Computed values

BaSbO2Cl (space group Cmcm), (100) surface, 11.6 Å film by r2SCAN+D3(BJ) => calculated lowest direct band-gap energy E_dir 2.262 eV
thallium copper selenide TlCu3Se2 (space group C2/m), (100) facet, 13.8 Å film by HISS+SOC => calculated lowest direct band-gap energy E_dir 1.267 eV